Calculated properties

Formula & System & Method & Remark & Result \\
\hline
surface reaction cyclo[CH(O)CHCHCH2CHCH](ads) → cyclo[CH(O)CHCHCHCHCH](ads) + H(ads) on Ir(100) & - & rev-vdW-DF2 & not checked against measurements & reaction energy with each species adsorbed separately -0.34 eV \\
AlN(10-10), with one F on each top Al and one H on each top N & Hf atom (bonded to 4 N, and to 2 F of the surface) of intact adsorbed Hf(NMe2)4, coverage 1.08 per nm² & r2SCAN+rVV10 & - & minimum Hf–N bond length 2.03 angstrom; largest bond length d(Hf–N) 2.27 angstrom; minimum Hf–F bond distance to the substrate 2.29 angstrom; longest adsorbate–surface Hf–F bond 2.43 angstrom; Δz above the uppermost heavy atom of the adsorbate-free surface 1.8 angstrom \\
bare Si0.5Ge0.5(100), with buckled dimers (p(2×2)) & one impact of a neutral 50 eV Ar atom, incident at 55° from the normal, on a line that passes 0.66 Å from Si 3.0 Å below the top and 1.91 Å from Si 1.8 Å below the top, slab at 0 K, at the moment of the greatest force on the projectile & r2SCAN molecular dynamics & one trajectory, not a mean & force on the incident particle 32.3 eV/Å; distance between the projectile and the nearest Si atom 1.55 angstrom; projectile depth below the topmost host atom (negative if above) 1.65 angstrom; projectile KE 28.68 eV \\
uncovered (111) face of rhodium & band of the Mo-F stretch of F bonded to Mo and Rh (mixed with the skeletal bend at Rh bonded to F and 9 Rh; the lower in wavenumber of 2 such; one mode per cell) at the reacting site after the step MoF6 → MoF5* + F*, lateral cell size 1.0 nm² & PBEsol & the product may have lower forms & d_avg of the bonds involved in the stretching mode 2.038 angstrom \\